HSE06 ΔSCF on r²SCAN+rVV10 geometries run on SiO2 (amorphous, 4.1 surface F per nm²), surface Si atom (bonded to 4 O, and to N of the adsorbate; 3.1 Å below the adsorbate-free surface's top heavy atom) beside intact adsorbed BuNH2, at a coverage of 0.69/nm² (remark: its lab check passed, but had no case like this; one small patch, and a learned potential made the glass; the surface is metastable, as it has a lower form) finished: Si 2p3/2 BE (vs. E_vac of the adsorbate-free surface, one-point calibration to experiment) = 109.37 eV, Si 2p3/2 CLS relative to the substrate component = -0.20 eV
r²SCAN ΔSCF on r²SCAN+rVV10 geometries run on bare NiSi(010), in the setting Pnma, whose b is the shortest axis, Si atom (bonded to 2 H, and to 2 Ni and Si of the surface) of intact adsorbed SiH2, coverage 0.89 per nm² (remark: its lab check passed, but had no case like this; the thin slab distorts; the surface is metastable, as it has a lower form; at best metastable, as a reacted form is lower; a bond of the surface opens) finished: BE(Si 2p3/2) relative to the Fermi edge with single-line experimental calibration = 99.28 eV, Si 2p3/2 CLS relative to the substrate component = -0.28 eV, Si 2p3/2 core-level shift excluding final-state screening, relative to the same line of the substrate = -0.57 eV, final-state contribution to the Si 2p3/2 core-level shift relative to the substrate peak = 0.29 eV